{"formula": "MgNiSn", "sg": "P4/nmm", "xc": "r2SCAN", "electrons per atom (filled shells, Ni 3d)": 9.0, "band centre from the Fermi level (filled shells, Ni 3d) [eV]": -1.86, "electrons per atom (filled shells, Sn 5s)": 1.6, "band centre from the Fermi level (filled shells, Sn 5s) [eV]": -7.74, "electrons per atom (filled shells, Sn 5p)": 3.6, "band centre from the Fermi level (filled shells, Sn 5p) [eV]": -2.94}
{"formula": "BaMn₃(BO₃)₄", "sg": "#155", "xc": "r2SCAN+U", "electrons per atom (filled shells, Ba 5p)": 5.9, "band centre from the Fermi level (filled shells, Ba 5p) [eV]": -11.24, "electrons per atom (filled shells, Mn 3d)": 4.8, "band centre from the Fermi level (filled shells, Mn 3d) [eV]": -4.66, "electrons per atom (filled shells, B 2p)": 1.0, "band centre from the Fermi level (filled shells, B 2p) [eV]": -5.98}
{"formula": "C₆H₄INS₂", "sg": "#19", "xc": "r2SCAN+rVV10", "electrons per atom (filled shells, C 2p)": 2.9, "band centre from the valence band top (filled shells, C 2p) [eV]": -5.66, "electrons per atom (filled shells, H 1s)": 0.7, "band centre from the valence band top (filled shells, H 1s) [eV]": -6.47, "electrons per atom (filled shells, N 2p)": 3.5, "band centre from the valence band top (filled shells, N 2p) [eV]": -4.73}
{"formula": "NbNiRhZn", "sg": "#119", "xc": "r2SCAN", "electrons per atom (filled shells, Zn 3d)": 9.9, "band centre from the Fermi level (filled shells, Zn 3d) [eV]": -7.72}